DFT results

formula	space group	case	method	remark	result
MnAu6Zn	C2/m	-	DFT (r2SCAN)	the magnetic order is undecided	max. atomic moment 4.25 μ_B; magnetization 0.00 T; magnitude of the spin polarisation of the Fermi-level density of states 0.00 %; ferromagnetic stabilization energy relative to the lowest competing magnetic order -2 meV per magnetic atom
WCo2Pt intermetallic	Fm-3m	-	DFT (r2SCAN)	-	ΔHf 0.0 eV atom⁻¹
lithium bismuth sulfide LiBiS2	Pnma	-	r2SCAN+rVV10	-	net magnetic moment μ 0.0 μB per atom
chromium manganese carbide CrMn4C2	C2/c	-	DFT (r2SCAN)	-	ρ 6.75 g/cm^3; decomposition energy (negative if stable) 56 meV/atom; atomization energy per atom 4.53 eV atom⁻¹; total DOS at the Fermi energy 0.46 per eV per atom
scandium gallium nitride Sc4GaN5	I4/m	-	DFT (r2SCAN)	-	ρ 4.81 g/cm^3; decomposition energy (negative if stable) 142 meV/atom; atomization energy per atom 6.02 eV atom⁻¹
LiMn2In intermetallic	Fm-3m	double counting: fixed, bands: r2scan, kelvin: 600	r2SCAN+DMFT at 600 K with a fixed double counting, paramagnetic	-	Eg (DMFT, paramagnetic) 0.0 eV; maximum single-axis long-lived local moment of the paramagnetic phase from DMFT 3.68 μ_B; max. local √⟨m_z²⟩ (DMFT) 3.79 μ_B
BaPt5In2 intermetallic	Imm2	-	DFT (r2SCAN)	-	average volume per atom 20 Å³/atom
RhSbSe3	Pnma	-	vdW-DF3-opt2	-	average volume per atom 23 Å³/atom
NaSbO3 (sodium metaantimonate)	Pm-3m	(210) surface plane	DFT (r2SCAN)	may be polar	surface formation energy 1.4 J m-2
Zr2O3(CO3)	P-1	-	r2SCAN+rVV10	-	calculated min. direct gap 4.47 eV
lanthanum gold indium oxide LaAu2InO4	P-1	-	DFT (r2SCAN)	-	ΔHf -1.7 eV atom⁻¹
NaLiCuOF2	P1	-	DFT (r2SCAN)	-	max. atomic moment 0.62 μ_B; magnetization 0.00 T; ferromagnetic stabilization energy relative to the lowest competing magnetic order -42 meV per magnetic atom